Simulation summary

crystal  symmetry  system  observed  functional  result
ordered Ga0.25Al0.75N  P-4m2  -  -  PET-OMat-S (machine-learned potential)  average lattice thermal conductivity at 300 K 107.2 W/m·K; lattice contribution to the thermal conductivity normal to the c axis at 300 K 127.3 W/m·K; c-axis component of the lattice thermal conductivity tensor at 300 K 66.92 W/m·K; κ_l,avg (300 K, no isotope scattering) 111.2 W/m·K
YCuNiB2C  I-4m2  -  -  DFT-r2SCAN  density 6.102 g/cm3; average nearest-neighbor distance 1.863 angstrom; lattice parameter a 3.517 angstrom; length of lattice vector c 10.77 angstrom; average distance from the Cu site to its 4 nearest neighbors 2.142 angstrom
ordered Si0.5Ge0.5  R3  -  Si0.5Ge0.5 (alloy, amorphous): optical gap = 1.43 eV (film, hydrogenated a-Si,Ge:H, about 50 at.% Ge, magnetron sputtered, Tauc plot)  GAM  computed energy gap 0.0 eV
Ta2O5  Cmmm  at 3 GPa  -  DFT-r2SCAN  lowest optical phonon frequency at Γ (imaginary shown as negative) -25.43 cm⁻¹